Simulation summary

- P solute at the Σ9(114)[1-10] STGB in bcc W, lowest-energy site, one solute atom per 0.85 nm²: r²SCAN shortest P-W distance from the solute 2.40 angstrom, Bader charge of solute P -1.15 e, Voronoi volume of the P solute 14.1 Å3